formula; symmetry; system; functional; remark; result
OH-terminated α-cristobalite SiO2(101) with 4.9 OH nm⁻² as single silanols; -; "reaction O-AlMeCl* + H → O-AlMe* + HCl (ligand's removal by a hydrogen atom; following O-H* + AlMe2Cl → O-AlMeCl* + CH4; the grafted Al is bonded to one O and one OH of the surface), 1.63 nm² cell"; r2SCAN+rVV10; charges from the smooth valence density; "atoms-in-molecules (Bader) charge on the reacting aluminum in the activated complex 1.99 e; atoms-in-molecules (Bader) charge on the reacting chlorine in the activated complex -0.51 e; atoms-in-molecules (Bader) charge on the reacting hydrogen in the activated complex 0.15 e"
product complex of the gas-phase silylation Ir(cod)Cp + SiH4 → Ir(SiH3)(cod) + CpH; -; "singlet; cod: 1,5-cyclooctadiene"; PBE0-D3(BJ)//ωB97X-D3(BJ); not checked against measurements; enthalpy relative to the separated reactants at 298 K -21.2 kJ/mol
threefold-coordinated N with a dangling bond (bonded to two Ga and one Al) near Si3N4/Al0.25Ga0.75N interfaces on polar Al0.25Ga0.75N faces; -; 1.0 Å into the Al0.25Ga0.75N from interface 2, the N face, (000-1), of Al0.25Ga0.75N against Si3N4, total charge 0, reaction: N-H → bare N + H on a nearby anion; r2SCAN + transition-state theory with a kT/h prefactor; "one path at one site in one model; the bonds that change differ from those named; not checked against measurements"; "common logarithm of the forward rate coefficient in s⁻¹, with zero-point correction, at 125 °C 6.2; common logarithm of the forward rate coefficient in s⁻¹, with zero-point correction, at 400 °C 9.1; log10(k_reverse [s⁻¹]) at 125 °C, incl. ZPE -0.7; log10(k_reverse [s⁻¹]) at 400 °C, incl. ZPE 5.1"
atomic Cl adsorbed on Si-terminated MnP-type RhSi(011) (axes b < a < c) precovered with 10.1 F per nm²; -; 1.58 nm² cell; rev-vdW-DF2; "the surface itself rearranges; an adsorbed state may be short-lived; the layer has a lower arrangement that the search missed; may include a further rebuilding of the surface"; "sum of net atomic Bader charges over the adsorbate -0.55 e; Δφ on adsorption -0.08 eV; wavenumber of the stiffest harmonic adsorbate mode 225 1/cm"
bare Pd(111); -; As atom (bonded to 3 Pd of the surface) of reacted AsH3 (split into As (on Pd) and 3 × H (on Pd)), coverage 0.95 per nm²; RPBE ΔSCF on r2SCAN+rVV10 geometries; "its lab check passed, but had no case like this; its calibration, in a metal, may not carry over; other products may be lower"; EB(As 3d5/2) (EF = 0, calibrated to one experimental line) 40.87 eV
cubic tungsten mononitride; Pm-3m; one He atom captured by the N monovacancy, He next to 5 N; RPBE on rescaled r2SCAN geometries; "not checked against measurements; a site further from the vacancy may bind it more"; "ZPE-uncorrected E_bind(He_i–vacancy) with attraction taken as positive 0.08 eV; vacancy trap binding energy for the helium interstitial (attraction positive, r2SCAN ZPVE included) 0.09 eV"
m-hafnium oxide; -; Ta-H pair (Ta_Hf–H_i), net spin 0 μB at charge +2 and 1 μB at charge +1, in a metastable form at charge +1; HSE06 + one-dimensional multiphonon theory; "one charge is never the lowest (negative U); the pair isn't bound at some charges; from an extrapolated curve; near or past the s-wave limit, so it only shows fast capture; such values missed their lab check badly, and real capture can be far faster"; "electron trapping cross-section at 300 K, direct multiphonon mechanism, trap charge +2 before capture 2.1e-13 cm²; electron trapping cross-section at 150 K, direct multiphonon mechanism, trap charge +2 before capture 3.5e-13 cm²; electron trapping cross-section at 450 K, direct multiphonon mechanism, trap charge +2 before capture 1.8e-13 cm²; direct multiphonon rate coefficient for electron capture at T = 300 K into the defect with initial charge q = +2 2e-06 cm³/s; Eσ for electron capture near 300 K, initial charge state q = +2 -0.01 eV"
Mn_6 cluster on the clean RuO2(110) surface; -; lowest form found, unreacted with the surface; r2SCAN+rVV10; "this method missed its lab check; a larger cell may hold a lower, longer shape; rests on an intact structure that is metastable against reacting with the surface; the slab's magnetism may be an artefact"; "energy gain per atom on clustering of isolated adatoms (positive if clustering is favourable) 0.00 eV; E_detach (one atom to an isolated adatom) 0.13 eV; mean adsorption energy per atom relative to free atoms (positive = exothermic) 3.90 eV; fragmentation energy into adsorbed clusters of 3 and 3 atoms 0.36 eV"
amorphous In-Ga-O with In:Ga = 1:2; -; "Ga atom (bonded to 4 O and 1 H; to 5 O without the defect; 1.89 Å from the defect) at an O vacancy holding one H (charge +1; as H on metal; the missing O was bonded to 1 In and 2 Ga; nearest metals Ga at 1.8 Å, Ga at 1.9 Å, In at 2.1 Å, Ga at 3.0 Å and Ga at 3.3 Å)"; r²SCAN; "not checked against measurements; a learned potential made the glass; without the cell's charged background, about 0.2 eV higher per unit of positive charge; with the core hole its sign may differ"; "initial-state contribution to the Ga 1s binding energy shift from the average over Ga atoms in the defect-free film 0.32 eV; change in the atom's initial-state Ga 1s binding energy on introducing the defect 0.67 eV"
gaseous InBr3(NCMe); -; name: (acetonitrile)tribromoindium; binary-encounter-Bethe (BEB) theory on G0W0 levels//ωB97X-D3(BJ); this method missed its lab check; σ_max (total electron-impact ionization) 23.5 Å²
magnesium oxide; -; Ga-H pair (Ga_Mg–H_i), charge -1, spin 1/2, about C3v symmetry, nucleus: O with 5 Mg at 2.01 to 2.11 Å and 1 Ga at 2.28 Å, 2.28 Å from the atom with the most spin, mean of 3 alike; r2SCAN on HSE06 geometries; this charge is never the stable one; "¹⁷O quadrupole coupling constant -0.57 MHz; ∫(ρ↑ − ρ↓) dV over the atom's Voronoi cell 0.095 electrons"
zinc-blende GaAs; F-43m; Ga on As's site next to Te on As's site, in its lowest form at each charge; HSE; the spin is unsure; "(+1/0) charge transition level above the VBM at -1.5% hydrostatic volume change 0.245 eV; (+1/0) charge transition level above the VBM at +1.5% hydrostatic volume change 0.299 eV; charge transition level ε(+1/0) relative to the VBM at +2% biaxial strain in the (001) plane, most favorable defect orientation 0.181 eV; defect level E(+1/0) − Ev in the most stable orientation, uniaxially stressed along [110] to -1% strain 0.228 eV; defect level E(+1/0) − Ev in the most stable orientation, uniaxially stressed along [110] to +1% strain 0.254 eV"
dissociation of adsorbed H2 into 2 adsorbed H on Al/Rh-terminated RhAl(110) precovered with H at 13.8 atoms/nm²; -; 1.01 nm² cell; r2SCAN+rVV10//rev-vdW-DF2; "the same calculation in rev-vdW-DF2 missed its lab check on clean surfaces' barriers; getting through the layer probably has a higher barrier; the top lies below the separated reactants or products"; "forward activation barrier from the adsorbed reactant -0.05 eV; reverse activation barrier from the separately adsorbed products 0.23 eV; TS energy vs. gas-phase reactant -0.11 eV"
amorphous In-Zn oxide (In:Zn = 1:1); -; O atom (bonded to 1 In and 3 Zn at 1.99 to 2.10 Å), defect-free, quenched sample 7; LAK on r2SCAN geometries; "such values missed their lab check; a learned potential made the glass; the sign means little, as η is near 1"; ¹⁷O NMR quadrupolar coupling parameter C_Q -2.66 MHz
clean Si(100)-p(2×2) buckled-dimer surface after addition of 6.8 HBr per nm²; -; recoil ejection of SiBr3(SiH) from the surface, kick along the outward normal to the group SiBr3(SiH) as a whole, which has 2 Si-Si bonds to the surface and whose Si lies 3.10 Å below the highest atom, 1.18 nm² cell at 0 K, one trajectory after a recoil of 7.341 eV; r2SCAN molecular dynamics; -; "potential energy gain after 24.99 fs 0.63 eV; potential energy gain after 49.19 fs 1.60 eV; potential energy gain after 79.99 fs 3.13 eV; potential energy gain after 115.19 fs 4.79 eV; potential energy gain after 172.39 fs 6.17 eV; potential energy gain after 293.39 fs 5.53 eV"
bare β-Si3N4(0001); -; "surface Si atom (bonded to 3 N, and to Co of the adsorbate; 0.2 Å below the adsorbate-free surface's top heavy atom) beside intact adsorbed CoCp(CO)2, coverage 0.67 per nm²"; HSE06 ΔSCF on r2SCAN+rVV10 geometries; "its lab check passed, but had no case like this; the surface is metastable, as it has a lower form"; "Si 2p3/2 core ionization energy (relative to the vacuum level of the surface with no adsorbate, calibrated using one experimental peak) 106.71 eV; Si 2p3/2 core-level shift with respect to the substrate line -0.10 eV"
aluminum nitride; -; Be-Ti pair (Be_Al–Ti_Al), charge -1, spin 1/2, about Cs symmetry, nucleus: Ti with 5 N at 1.91 to 2.74 Å, part of the defect and with the most spin; DD-PBE0 on HSE06 geometries; not checked against measurements; ⁴⁷Ti quadrupolar coupling constant 31.1 MHz
reaction ScI* + H* → Sc* + HI* on Sc/Si-terminated ScSi(010) (axes c < a < b); -; -; optB88-vdW//rev-vdW-DF2; "the same calculation in rev-vdW-DF2 missed its lab check; a lower minimum lies just before the saddle; the saddle is mainly another motion than the bond's breaking"; activation barrier with respect to the separately adsorbed reactants 2.90 eV
an extra S atom in amorphous Ti35Al15N50; -; in one cell, at the most stable site, with nearby atoms Ti 2.35, Ti 2.39, Ti 2.45, Ti 2.50, Al 2.54, Ti 2.60 Å away; r²SCAN; "a most stable site has a host atom moved to another place, and a lower one may have been missed; a learned potential made the glass"; "S vibrational frequency (frozen host, lowest of three modes) 212 1/cm; vibrational wavenumber of S in the frozen host (intermediate of three modes) 324 1/cm; highest of the three S vibrational frequencies with host atoms fixed 416 1/cm"
clean (111) surface of gold; -; etch step CF4(g) → CF3 (on 1 Au) + F (on 3 Au) (CF4 breaking its C-F bond), 1.16 nm² cell; r2SCAN+rVV10; not checked against measurements; "binding energy of the reactant on the surface before reaction (negative if bound) -0.24 eV; reaction energy ΔEr from the isolated reactants to the product 1.05 eV"
In2O3 in the amorphous state; -; "In atom (with a share of the trapped electrons; neighbours O at 2.06, 2.14, 2.15, 2.24 and 2.28 Å; nearest metal In at 3.04 Å; 2.02 Å from the defect) at an O vacancy (charge 0; the missing O was bonded to 4 In; nearest metals In at 1.9 Å, In at 2.0 Å, In at 2.4 Å, In at 2.5 Å and In at 3.6 Å)"; r2SCAN ΔSCF; "not checked against measurements; a learned potential made the glass; it may ionize in a larger cell"; In 3d XPS binding energy shift vs. the mean over In atoms in the defect-free film -0.44 eV
amorphous In-Ga-O with In:Ga = 2:1; -; "In atom (bonded to 5 O; 3.95 Å from the defect) at interstitial H (charge +1; as a hydroxyl; nearest metals In at 2.4 Å, In at 2.4 Å, In at 2.7 Å, Ga at 2.7 Å and Ga at 2.9 Å)"; HSE06 on r2SCAN geometries; "such values missed their lab check, which had only other elements; a learned potential made the glass; the sign means little, as η is near 1"; ¹¹⁵In C_Q 202 MHz
H⁺ release from aqueous [VO(C6H7O7)(OH)(H2O)]⁺ to form dissolved [VO(C6H6O7)(OH)(H2O)]; -; ligand, in any protonation state: citrate; ωB97M-V/C-PCM//B3LYP-D4 with no outer waters and a literature proton hydration energy; the same calculation in ωB97M-V/SMD missed its lab check; pKa value at 25 °C -8.9
Al on Si's site near the interface of SiO2 on the polar faces of Al0.25Ga0.75N; -; 3.7 Å into the amorphous SiO2 from interface 1, the metal face, (0001), of Al0.25Ga0.75N against SiO2, at a site bonded to 4 O; HISS; "one site in one model; shallow levels aren't counted"; charge state stable throughout the band gap of Al0.25Ga0.75N -1 e